gas-phase EI fragmentation MoSF₄ + e⁻ → [MoSF₃]⁺ + F + 2e⁻ by r2SCAN-D4//ωB97X-D3(BJ) (remark: not checked against measurements) → thermochemical threshold energy at 0 K 13.11 eV
first saddle point along the Hf–O bond-breaking path for Hf(OH)₃-OHf(OH)₃ (HfO₂ cluster model) + Cl⁻ in water, 3 further explicit waters, etchant at 1 mol/L, a path on which the metal first binds the new group; at this point: Hf-Cl forms by B3LYP-D4/C-PCM → Hf-O distance (bond to the leaving group) 2.200 Å, magnitude of the imaginary frequency 50 cm-1, Hf-Cl distance (forming bond) 3.340 Å, angle between the forming bond and the bond to the leaving group 65 degrees
hydrogenated amorphous carbon (a-C:H) with 36% H (modelled as C96H54), one CH4 molecule, at one cell's lowest site, centred 2.25 Å from the nearest atom of the undisturbed glass, closest contact H to H 1.80 Å by r2SCAN+rVV10 (remark: not checked against measurements; the glass is a bond-switching model) → solution energy (from the free gas, negative if bound) -0.01 eV, zero-point correction to the solution energy 0.10 eV
CF₃COOH adsorbed on Ir(111)-(2×2)-O with 0.25 ML O in fcc hollows, coverage 0.98 per nm², intact by r2SCAN+rVV10 (remark: at best metastable, as a reacted form is lower in r2SCAN+rVV10; a bond of the surface opens) → net Bader charge on the adsorbate 0.15 e, work function change on adsorption 0.33 eV
hydroxyl-covered monoclinic ZrO₂(1̄11) with a bridging OH density of 4.5 × 10¹⁴ cm⁻², F atom (in C2F3O2; bonded to C; one of 2 alike) of reacted CF3COOH (split into C2F3O2 (on Zr) and H (on O)), coverage 0.75 per nm² by HSE06 ΔSCF on r2SCAN+rVV10 geometries (remark: its lab check passed, but had no case like this; other products may be lower) → core-level F 1s binding energy (from the vacuum level of the adsorbate-free surface, calibrated to one measured line) 693.58 eV
Pca2₁ ZrO₂ with 6.25% Y on cation sites, compensated by vacancies on 1.56% of O sites, (001) film at +2% biaxial strain, one quasi-random Zr30Y2O63 cell by r2SCAN+rVV10 → mean Born effective charge of Y 3.97 e, mean Born effective charge of Zr 5.33 e, mean Born effective charge of O -2.67 e
process H₂O₂ + Si(OH)(SiH₃)₂(SnH₃) → H₂O + Si(OH)(SiH₃)(SnH₃)(OSiH₃) in the aqueous phase, undissociated molecules at 1 mol/L in pure water, no explicit solvent by ωB97M-V/SMD//B3LYP-D4 (remark: checked against only a few measurements) → Gibbs energy of reaction at 25 °C -515.0 kJ/mol, electronic energy of reaction -532.0 kJ/mol
amorphous carbon-doped silicon oxide (SiCOH) with a methyl/Si molar ratio of unity (represented by Si₂₂C₂₂O₃₃H₆₆), one Ar atom by transition-state theory on rev-vdW-DF2 on r2SCAN+rVV10 geometries (remark: not checked against measurements; the glass is a bond-switching model; uncertain by an order of magnitude or more; a real film may be far more permeable; in some cells the top is approximate, as no saddle converged, or the gas only turns or shifts at the saddle, or one of the path's saddles is unconfirmed, so the barrier may be too low) → log10 of the permeability in mol/(m s Pa) (dilute gas, 25 °C, median over 5 cells) -19.7, log10 of the permeability in mol/(m s Pa) (dilute gas, 200 °C, median over 5 cells) -17.5, log10 of the permeability in mol/(m s Pa) (dilute gas, 400 °C, median over 5 cells) -16.4
otherwise hydrogen-terminated Si(001)-2×1 surface, reaction SnCl2(g) → SnCl2* (addition to dangling bonds; the Sn atom bridges the two sites) at the two atoms of one dimer (bare Si and bare Si), 2.36 nm² cell by r2SCAN+rVV10 (remark: its k-points omit Γ, so the gap may be too wide) → highest occupied level of the slab (before the step, relative to vacuum) -5.15 eV, lowest unoccupied level of the slab (before the step, relative to vacuum) -3.98 eV
H atom transfer from adsorbed CH₂NH to the Si-terminated C54-TiSi₂(111) surface, leaving CHNH* by harmonic transition-state theory on RPBE//rev-vdW-DF2 → log10 of the forward rate constant in s⁻¹ (200 °C) 4.8, log10 of the forward rate constant in s⁻¹ (300 °C) 6.2, log10 of the forward rate constant in s⁻¹ (400 °C) 7.2, log10 of the backward rate constant in s⁻¹ (300 °C, per site at unit coverages) 7.0, log10 of the reaction probability per collision from the gas (300 °C) -3.6
single hydrogen atom at an oxygen vacancy site in amorphous In-Ga-Zn oxide, cation ratio In:Ga:Zn = 2:1:1, mean over 3 sites with 1 In + 1 Ga + 1 Zn around the site by DFT-HSE06 (remark: a learned potential made the glass; not checked against measurements) → reaction energy per H of filling the vacancy from H2 gas (negative if favourable) (charge 0 when empty and +1 when filled, Fermi level at the conduction band minimum) -0.53 eV, reaction energy per H of filling the vacancy from H2 gas (negative if favourable) (charge +2 when empty and +1 when filled, Fermi level at the conduction band minimum) -0.68 eV
CF₂ on a fluorinated rutile SnO₂(110) slab with 4.7 terminal and 4.7 bridging F per square nanometre, coverage 0.78 per nm², intact by RPBE-D3//r2SCAN+rVV10 (remark: not checked against measurements; depends on the slab's thickness; at best metastable, as a reacted form is lower in r2SCAN+rVV10; a bond of the surface opens) → adsorption energy (negative if bound) -0.38 eV
organosilicate glass (SiCOH) with two methyl groups to three Si (modelled as Si27C18O45H54), one HCl molecule, at one cell's lowest site, centred 2.67 Å from the nearest atom of the undisturbed glass, closest contact H to O 1.80 Å by PBE0-D3(BJ) on r2SCAN+rVV10 geometries (remark: not checked against measurements; the glass is a bond-switching model) → solution energy (from the free gas, negative if bound) -0.38 eV
zinc-blende Si₀.₅Ge₀.₅, vacancy on the Ge sublattice, an ordered alloy, charge -2, spin 1, about D2d symmetry, nucleus: Ge with 4 Si at 2.41 to 2.51 Å, 2.51 Å from the atom with the most spin, mean of 4 alike by PBEsol on HSE06 geometries (remark: a lower, rearranged state exists; the state is in doubt; the isotropic part lacks core polarization) → isotropic ⁷³Ge hyperfine coupling a -14.4 MHz, axial ⁷³Ge hyperfine coupling b (A∥ = a + 2b) -1.24 MHz
one Nb atom on a perfect InSe monolayer without a substrate, where it lands, in a periodic sheet of 64 atoms by HSE06+rVV10 on r2SCAN+rVV10 geometries → highest filled level relative to the vacuum (on the atom's side) -5.42 eV, lowest empty level relative to the vacuum (on the atom's side) -4.23 eV
gas-phase ion-pair formation e⁻ + Al(dmae) → Al⁺ + dmae⁻ + e⁻, dmae: 2-dimethylaminoethoxo by CCSD(T)//ωB97X-D3(BJ) (remark: not checked against measurements) → thermochemical threshold energy at 0 K 9.52 eV